Simulation summary

compound  system  functional  remark  ⁷¹Ga quadrupolar coupling constant C_Q [MHz]  quadrupole asymmetry parameter η
gallium zinc oxide (amorphous, 2 Ga per 1 Zn)  Ga atom (bonded to 4 O; to 5 O without the defect; 3.75 Å from the defect) at an O vacancy holding two H (charge 0; as two H on metals; the missing O was bonded to 2 Ga and 1 Zn; nearest metals Ga at 1.7 Å, Zn at 1.8 Å, Ga at 2.1 Å, Ga at 3.0 Å and Ga at 3.3 Å)  r2SCAN  such values missed their lab check; a learned potential made the glass  18.6  0.73
amorphous In-Ga-Zn oxide (In:Ga:Zn = 2:3:1)  Ga atom (bonded to 4 O; 2.76 Å from the defect) at an O vacancy (charge +2; the missing O was bonded to 1 In and 2 Ga; nearest metals Ga at 2.2 Å, In at 2.2 Å, Ga at 2.8 Å, Zn at 3.0 Å and In at 3.1 Å)  r2SCAN  such values missed their lab check; a learned potential made the glass  27.0  0.48
gallium zinc oxide (amorphous, 5 Ga per 1 Zn)  Ga atom (bonded to 4 O; 2.82 Å from the defect) at interstitial H (charge -1; as H on metal; nearest metals Ga at 1.5 Å, Ga at 2.7 Å, Ga at 2.8 Å, Ga at 3.2 Å and Zn at 3.4 Å)  r2SCAN  such values missed their lab check; a learned potential made the glass; usually not the lowest form at this charge  -8.0  0.58
indium gallium oxide (amorphous, 1 In per 5 Ga)  Ga atom (bonded to 5 O; 3.92 Å from the defect) at interstitial H (charge +1; as a hydroxyl; nearest metals Ga at 2.3 Å, Ga at 2.6 Å, Ga at 2.8 Å, Ga at 2.8 Å and Ga at 2.8 Å)  r2SCAN  such values missed their lab check; a learned potential made the glass  11.0  0.53
amorphous Ga2O3  Ga atom (bonded to 4 O; 2.64 Å from the defect) at interstitial H (charge -1; as a hydroxyl; nearest metals Ga at 2.4 Å, Ga at 2.6 Å, Ga at 2.6 Å, Ga at 2.7 Å and Ga at 2.8 Å)  r2SCAN  such values missed their lab check; a learned potential made the glass; metals trap two of the electrons; includes a lasting rearrangement of the glass  -7.9  0.62
amorphous In-Ga oxide (In:Ga = 1:2)  Ga atom (bonded to 4 O; 2.99 Å from the defect) at an O vacancy holding two H (charge +2; as one H on metal and a hydroxyl; the missing O was bonded to 2 In and 1 Ga; nearest metals Ga at 1.9 Å, In at 2.7 Å, Ga at 3.0 Å, Ga at 3.2 Å and In at 3.4 Å)  r2SCAN  such values missed their lab check; a learned potential made the glass  23.6  0.40